DFT results

ordered InP0.5As0.5 (I-42d) by LDA -> bulk modulus 66 GPa
MgZnSe2 (P3m1) by r²SCAN -> mean electron mass 0.16 m_e
α-nickel(II) sulfide (P63/mmc), uniaxial strain ∥ [1-100]: -1.6% by PBEsol -> density of states within about 0.2 eV of the Fermi level 0.613 states/eV per atom, Drude plasma energy (mean over directions) 4.661 eV, resistivity times mean free path, ρλ (mean over directions) 10.33 10⁻¹⁶ Ω m², energy relative to the unstrained cell 0.795 meV/atom, uniaxial stress, positive in tension -1.345 GPa
B3 beryllium sulfide, uniaxial [111] strain of +2.4%, laterally clamped by PBEsol -> mean electron mass 0.36 m_e
Al1 C2 Nb1 (P-6m2) by PBEsol -> density of states within about 0.2 eV of the Fermi level 0.119 states/eV per atom, shear modulus (Hill average) 136.0 GPa, Young's modulus (Hill average) 340.8 GPa, elastic constant C11 473.4 GPa, elastic constant C12 101.6 GPa, elastic constant C13 106.6 GPa
NiAs-type IrSn (P63/mmc), +0.8% equibiaxial strain in (0001) by r²SCAN -> density of states within about 0.2 eV of the Fermi level 0.382 states/eV per atom, mean Fermi velocity 8.213 10⁵ m/s, Drude plasma energy (mean over directions) 6.397 eV, Drude plasma energy (in the basal plane) 6.910 eV, Drude plasma energy (along c) 5.221 eV, resistivity times mean free path, ρλ (mean over directions) 11.10 10⁻¹⁶ Ω m²
Ba1 Pd1 (Cmcm) by PBEsol -> bulk modulus 35 GPa
Cs2NaSbCl6 double perovskite by SCAN -> calculated band gap 3.3 eV
B2 CoAl (Pm-3m) by PBEsol -> volume 11 Å³/atom
ordered Al0.5Ga0.5P (P-4m2) by PET-OMAD-S (machine-learned potential) -> volume 20 Å³/atom
Ca1 P2 Ru2 (I4/mmm) by PBE -> volume 16 Å³/atom
Ni1 Ru1 (P4/mmm) by PET-OMat-S (machine-learned potential) -> volume 12 Å³/atom